Simulation summary

Q: What does r2SCAN with HSE06 band edges + a polaron self-interaction correction give for Ba on Mg's site in MgAl2O4 spinel [Fd-3m]?
A: The zero phonon line (electron capture at charge +1) is 5.61 eV, the relaxation energy (electron capture at charge +1) is 1.07 eV, the mean phonon energy (electron capture at charge +1) is 80 meV, the lower bound on the Huang Rhys factor (electron capture at charge +1) is 13.5, the classical barrier to nonradiative capture (electron capture at charge +1) is 4.81 eV and the emission width at 300 K (electron capture at charge +1) is 0.72 eV.

Task: estimate the r2SCAN with HSE06 band edges result for a Gd(C) center in cubic C [Fd-3m] (remark: not converged with the cell's size; this method missed its lab check on levels).
Answer: zero phonon line (electron capture at charge 0) 2.82 eV, relaxation energy (electron capture at charge 0) 0.35 eV, mean phonon energy (electron capture at charge 0) 67 meV, classical barrier to nonradiative capture (electron capture at charge 0) 4.43 eV and emission width at 300 K (electron capture at charge 0) 0.39 eV

Task: estimate the r2SCAN with HSE06 band edges result for As on Cd's site in zinc-blende CdS [F-43m] (remark: a charge may not be stable).
Answer: zero phonon line (electron capture at charge +2) 1.78 eV, relaxation energy (electron capture at charge +2) 0.46 eV, mean phonon energy (electron capture at charge +2) 32 meV, lower bound on the Huang Rhys factor (electron capture at charge +2) 14.3, classical barrier to nonradiative capture (electron capture at charge +2) 0.96 eV and emission width at 300 K (electron capture at charge +2) 0.38 eV

Q: What does hybrid DFT (HSE06) give for a Co(Pb) center in tetragonal PbTiO3 (remark: this method missed its lab check on levels)?
A: The zero phonon line (electron capture at charge +1) is 2.22 eV, the relaxation energy (electron capture at charge +1) is 1.57 eV, the mean phonon energy (electron capture at charge +1) is 73 meV, the lower bound on the Huang Rhys factor (electron capture at charge +1) is 21.4 and the classical barrier to nonradiative capture (electron capture at charge +1) is 0.07 eV.

Q: What does r2SCAN with HSE06 band edges give for a Nb(Mg) center in MgO?
A: The zero phonon line (hole capture at charge +1) is 3.68 eV, the relaxation energy (hole capture at charge +1) is 1.30 eV, the mean phonon energy (hole capture at charge +1) is 79 meV, the lower bound on the Huang Rhys factor (hole capture at charge +1) is 16.5, the classical barrier to nonradiative capture (hole capture at charge +1) is 1.09 eV and the emission width at 300 K (hole capture at charge +1) is 0.79 eV.

Task: estimate the DD-RSH-CAM result for a Hf(C) center in zinc-blende SiC (remark: a charge may not be stable).
Answer: zero phonon line (hole capture at charge +1) 1.67 eV, relaxation energy (hole capture at charge +1) 0.42 eV, mean phonon energy (hole capture at charge +1) 49 meV, lower bound on the Huang Rhys factor (hole capture at charge +1) 8.6, classical barrier to nonradiative capture (hole capture at charge +1) 0.92 eV and emission peak if radiative (hole capture at charge +1) 1.24 eV

Q: What does DD-RSH-CAM give for a Ti(Zr) center in zircon-type ZrSiO4 (remark: this method missed its lab check on levels)?
A: The zero phonon line (hole capture at charge -1) is 4.06 eV, the relaxation energy (hole capture at charge -1) is 1.05 eV, the mean phonon energy (hole capture at charge -1) is 87 meV, the lower bound on the Huang Rhys factor (hole capture at charge -1) is 12.2, the classical barrier to nonradiative capture (hole capture at charge -1) is 2.15 eV and the emission peak if radiative (hole capture at charge -1) is 3.01 eV.

Q: What does DD-RSH-CAM give for a Rh(Ga) center in GaN?
A: The zero phonon line (electron capture at charge +1) is 2.00 eV, the relaxation energy (electron capture at charge +1) is 0.68 eV, the mean phonon energy (electron capture at charge +1) is 79 meV, the lower bound on the Huang Rhys factor (electron capture at charge +1) is 8.6, the classical barrier to nonradiative capture (electron capture at charge +1) is 0.64 eV and the emission peak if radiative (electron capture at charge +1) is 1.32 eV.

Q: What does DD-RSH-CAM give for a Sr(Ti) center in rutile (TiO2)?
A: The zero phonon line (electron capture at charge -1) is 3.07 eV, the relaxation energy (electron capture at charge -1) is 1.45 eV, the mean phonon energy (electron capture at charge -1) is 61 meV, the lower bound on the Huang Rhys factor (electron capture at charge -1) is 23.6, the classical barrier to nonradiative capture (electron capture at charge -1) is 0.45 eV and the emission peak if radiative (electron capture at charge -1) is 1.62 eV.

Task: estimate the DD-RSH-CAM result for a Ni(i) center in GaP (remark: a lower state may be missing; this method missed its lab check on levels).
Answer: zero phonon line (electron capture at charge +2) 1.98 eV, relaxation energy (electron capture at charge +2) 0.17 eV, mean phonon energy (electron capture at charge +2) 30 meV, lower bound on the Huang Rhys factor (electron capture at charge +2) 5.6, classical barrier to nonradiative capture (electron capture at charge +2) 4.90 eV and emission peak if radiative (electron capture at charge +2) 1.81 eV

Q: What does r2SCAN with HSE06 band edges give for interstitial Fe in monoclinic HfO2 [P21/c] (remark: a lower state may be missing)?
A: The zero phonon line (hole capture at charge +1) is 3.27 eV, the relaxation energy (hole capture at charge +1) is 1.11 eV, the mean phonon energy (hole capture at charge +1) is 61 meV, the lower bound on the Huang Rhys factor (hole capture at charge +1) is 18.1, the classical barrier to nonradiative capture (hole capture at charge +1) is 1.04 eV and the emission width at 300 K (hole capture at charge +1) is 0.68 eV.

Q: What does hybrid DFT (HSE06) give for a C(i) center in monoclinic YAl3N4 [Cm] (an ordered alloy) (remark: a lower state may be missing; this method missed its lab check on levels)?
A: The zero phonon line (electron capture at charge +2) is 1.88 eV and the relaxation energy (electron capture at charge +2) is 1.53 eV.

Task: estimate the r2SCAN with HSE06 band edges result for an As(i) center in alpha-Si3N4 (remark: a lower state may be missing).
Answer: zero phonon line (electron capture at charge +1) 3.38 eV, relaxation energy (electron capture at charge +1) 1.38 eV, mean phonon energy (electron capture at charge +1) 63 meV, lower bound on the Huang Rhys factor (electron capture at charge +1) 22.0, classical barrier to nonradiative capture (electron capture at charge +1) 0.73 eV and emission width at 300 K (electron capture at charge +1) 0.76 eV

Q: What does r2SCAN with HSE06 band edges give for a Li(Sn) center in rutile SnO2?
A: The zero phonon line (hole capture at charge -2) is 1.53 eV, the relaxation energy (hole capture at charge -2) is 0.32 eV, the mean phonon energy (hole capture at charge -2) is 52 meV, the lower bound on the Huang Rhys factor (hole capture at charge -2) is 6.1, the classical barrier to nonradiative capture (hole capture at charge -2) is 1.14 eV and the emission width at 300 K (hole capture at charge -2) is 0.35 eV.

Task: estimate the r2SCAN with HSE06 band edges result for a Cu(Ba) center in tetragonal perovskite BaTiO3 (remark: the perfect host is probably unstable at 0 K; this method missed its lab check on levels).
Answer: zero phonon line (electron capture at charge +1) 1.91 eV, relaxation energy (electron capture at charge +1) 1.01 eV, mean phonon energy (electron capture at charge +1) 71 meV, lower bound on the Huang Rhys factor (electron capture at charge +1) 14.3, classical barrier to nonradiative capture (electron capture at charge +1) 0.20 eV and emission width at 300 K (electron capture at charge +1) 0.67 eV

Task: estimate the hybrid DFT (HSE06) result for a Ru(Ge) center in orthorhombic GeSe (remark: a charge may not be stable).
Answer: zero phonon line (hole capture at charge -1) 1.00 eV, relaxation energy (hole capture at charge -1) 0.42 eV, mean phonon energy (hole capture at charge -1) 13 meV, lower bound on the Huang Rhys factor (hole capture at charge -1) 32.7, classical barrier to nonradiative capture (hole capture at charge -1) 0.20 eV and emission peak if radiative (hole capture at charge -1) 0.58 eV

Q: What does DD-RSH-CAM give for substitutional vanadium on the silicon site in alpha-quartz SiO2 [P3221] (remark: this method missed its lab check on levels)?
A: The zero phonon line (hole capture at charge -1) is 6.03 eV, the relaxation energy (hole capture at charge -1) is 1.49 eV, the mean phonon energy (hole capture at charge -1) is 114 meV, the lower bound on the Huang Rhys factor (hole capture at charge -1) is 13.0, the classical barrier to nonradiative capture (hole capture at charge -1) is 3.46 eV and the emission peak if radiative (hole capture at charge -1) is 4.54 eV.

Task: estimate the DD-RSH-CAM result for an Al(i) center in 2H-WSe2 (remark: a lower state may be missing; this method missed its lab check on levels).
Answer: zero phonon line (electron capture at charge +2) 1.20 eV, relaxation energy (electron capture at charge +2) 0.04 eV, emission peak if radiative (electron capture at charge +2) 1.16 eV and emission width at 300 K (electron capture at charge +2) 0.11 eV

Task: estimate the r2SCAN with HSE06 band edges result for a N(i) center in fluorite CaF2 (remark: a lower state may be missing).
Answer: zero phonon line (hole capture at charge -1) 4.78 eV, relaxation energy (hole capture at charge -1) 1.52 eV and emission width at 300 K (hole capture at charge -1) 0.75 eV

Task: estimate the hybrid DFT (HSE06) result for a Na(i) center in monoclinic ZrO2 (remark: a lower state may be missing; this method missed its lab check on levels).
Answer: zero phonon line (hole capture at charge 0) 5.02 eV, relaxation energy (hole capture at charge 0) 0.86 eV, mean phonon energy (hole capture at charge 0) 67 meV, lower bound on the Huang Rhys factor (hole capture at charge 0) 12.7, classical barrier to nonradiative capture (hole capture at charge 0) 5.04 eV and emission peak if radiative (hole capture at charge 0) 4.16 eV

Q: What does DD-RSH-CAM give for Mg on B's site in Al7BN8 [Cm] (an ordered alloy) (remark: this method missed its lab check on levels)?
A: The zero phonon line (electron capture at charge 0) is 4.95 eV, the relaxation energy (electron capture at charge 0) is 0.93 eV, the mean phonon energy (electron capture at charge 0) is 76 meV, the lower bound on the Huang Rhys factor (electron capture at charge 0) is 12.3, the classical barrier to nonradiative capture (electron capture at charge 0) is 4.35 eV and the emission peak if radiative (electron capture at charge 0) is 4.02 eV.

Task: estimate the DD-RSH-CAM result for an As(i) center in AlSb (remark: a lower state may be missing; a charge may not be stable; this method missed its lab check on levels).
Answer: zero phonon line (electron capture at charge 0) 1.07 eV, relaxation energy (electron capture at charge 0) 0.16 eV, mean phonon energy (electron capture at charge 0) 32 meV, lower bound on the Huang Rhys factor (electron capture at charge 0) 5.0, classical barrier to nonradiative capture (electron capture at charge 0) 1.30 eV and emission peak if radiative (electron capture at charge 0) 0.91 eV

Task: estimate the r2SCAN with HSE06 band edges + a polaron self-interaction correction result for a Ga(Nb) center in B-Nb2O5 (remark: a charge may not be stable).
Answer: zero phonon line (electron capture at charge -1) 2.92 eV, relaxation energy (electron capture at charge -1) 1.42 eV, mean phonon energy (electron capture at charge -1) 52 meV, lower bound on the Huang Rhys factor (electron capture at charge -1) 27.5, classical barrier to nonradiative capture (electron capture at charge -1) 0.39 eV and emission width at 300 K (electron capture at charge -1) 0.73 eV

Task: estimate the DD-RSH-CAM result for a Be(Al) center in monoclinic GaAl7N8 [Cm] (an ordered alloy, on the 4b site with 4 N neighbours at a mean 1.89 Å) (remark: this method missed its lab check on levels).
Answer: zero phonon line (electron capture at charge 0) 4.32 eV, relaxation energy (electron capture at charge 0) 1.25 eV, mean phonon energy (electron capture at charge 0) 64 meV, lower bound on the Huang Rhys factor (electron capture at charge 0) 19.6, classical barrier to nonradiative capture (electron capture at charge 0) 1.88 eV and emission peak if radiative (electron capture at charge 0) 3.07 eV

Task: estimate the hybrid DFT (HSE06) result for Cr on Hf's site in HfZrO4 [P-1] (an ordered alloy) (remark: this method missed its lab check on levels).
Answer: zero phonon line (electron capture at charge 0) 3.93 eV, relaxation energy (electron capture at charge 0) 1.25 eV, mean phonon energy (electron capture at charge 0) 78 meV, lower bound on the Huang Rhys factor (electron capture at charge 0) 15.9, classical barrier to nonradiative capture (electron capture at charge 0) 1.43 eV and emission peak if radiative (electron capture at charge 0) 2.68 eV

Q: What does DD-RSH-CAM give for Fe on Mo's site in 2H-MoS2 [P63/mmc] (remark: this method missed its lab check on levels)?
A: The zero phonon line (electron capture at charge 0) is 0.98 eV, the relaxation energy (electron capture at charge 0) is 0.03 eV, the emission peak if radiative (electron capture at charge 0) is 0.95 eV and the emission width at 300 K (electron capture at charge 0) is 0.09 eV.

Q: What does r2SCAN with HSE06 band edges give for a W(i) center in monoclinic InAl7N8 [Cm] (an ordered alloy) (remark: a lower state may be missing; an unsure finite-size correction)?
A: The zero phonon line (electron capture at charge +3) is 2.43 eV, the relaxation energy (electron capture at charge +3) is 0.58 eV, the mean phonon energy (electron capture at charge +3) is 79 meV, the lower bound on the Huang Rhys factor (electron capture at charge +3) is 7.4, the classical barrier to nonradiative capture (electron capture at charge +3) is 1.48 eV and the emission width at 300 K (electron capture at charge +3) is 0.53 eV.

Task: estimate the DD-RSH-CAM result for a Si(O) center in bromellite (BeO).
Answer: zero phonon line (hole capture at charge 0) 6.28 eV, relaxation energy (hole capture at charge 0) 1.25 eV, mean phonon energy (hole capture at charge 0) 109 meV, lower bound on the Huang Rhys factor (hole capture at charge 0) 11.5, classical barrier to nonradiative capture (hole capture at charge 0) 5.07 eV and emission peak if radiative (hole capture at charge 0) 5.03 eV

Q: What does r2SCAN+rVV10 with HSE06 band edges give for interstitial O in monoclinic As2Se3 [P21/c] (remark: a lower state may be missing)?
A: The zero phonon line (hole capture at charge -2) is 1.31 eV, the relaxation energy (hole capture at charge -2) is 0.63 eV and the emission width at 300 K (hole capture at charge -2) is 0.43 eV.

Task: estimate the r2SCAN with HSE06 band edges + a polaron self-interaction correction result for a Zn(Si) center in sinoite (Si2ON2) (remark: an unsure finite-size correction).
Answer: zero phonon line (electron capture at charge -1) 4.05 eV, relaxation energy (electron capture at charge -1) 0.87 eV, mean phonon energy (electron capture at charge -1) 99 meV, lower bound on the Huang Rhys factor (electron capture at charge -1) 8.8, classical barrier to nonradiative capture (electron capture at charge -1) 2.89 eV and emission width at 300 K (electron capture at charge -1) 0.71 eV

Task: estimate the hybrid DFT (HSE06) result for a Ta(Cd) center in wurtzite CdSe.
Answer: zero phonon line (electron capture at charge +3) 0.94 eV, relaxation energy (electron capture at charge +3) 0.30 eV, mean phonon energy (electron capture at charge +3) 24 meV, lower bound on the Huang Rhys factor (electron capture at charge +3) 12.4, classical barrier to nonradiative capture (electron capture at charge +3) 0.33 eV and emission peak if radiative (electron capture at charge +3) 0.63 eV

Task: estimate the DD-RSH-CAM result for a Mo(Ti) center in cubic SrTiO3 [Pm-3m].
Answer: zero phonon line (hole capture at charge +1) 2.78 eV, relaxation energy (hole capture at charge +1) 1.13 eV, mean phonon energy (hole capture at charge +1) 87 meV, lower bound on the Huang Rhys factor (hole capture at charge +1) 13.0, classical barrier to nonradiative capture (hole capture at charge +1) 0.61 eV and emission peak if radiative (hole capture at charge +1) 1.66 eV